* acetylacetone (enol) adsorbed on bare Si(111), with adatoms and rest atoms (2×2), intact molecule, surface coverage 0.65 nm^-2: HSE06-D3//r2SCAN+rVV10 (remark: the same calculation in r2SCAN+rVV10 missed its lab check; at best metastable, as a reacted form is lower in r2SCAN+rVV10) adsorption energy (negative if bound) -2.15 eV